DFT results

r²SCAN predicts that Ba2PdAuIn4 [Amm2] has a bulk modulus B of 45 GPa.

r²SCAN predicts that LaMnRhGe2 [I-4m2] has a bulk modulus B of 107 GPa.

r²SCAN predicts that NaBa3TaO6 [R-3c] has a bulk modulus B of 93 GPa.

r²SCAN gives CuBF4 [P21/c] a bulk modulus B of 18 GPa.

r²SCAN gives Hf6PtAl2 [P-62m] a bulk modulus B of 130 GPa.

r²SCAN predicts that YMg16Al12 [I-43m] has a bulk modulus B of 56 GPa.

r²SCAN predicts that RbO3 [P21] has a bulk modulus B of 19 GPa.

r²SCAN predicts that Zn3GaAl12 [P4/mmm] has a bulk modulus B of 88 GPa.

r2SCAN+rVV10 gives C5H13ClN2O2 [P21] a bulk modulus B of 23 GPa.

r²SCAN predicts that Mg3Al4Ge2 [P-62m] has a bulk modulus B of 70 GPa.

r²SCAN predicts that ScHf4N5 [I4/m] has a bulk modulus B of 270 GPa.

r2SCAN+rVV10 gives C13H14Cl2N4OZn [P2/c] a bulk modulus B of 15 GPa.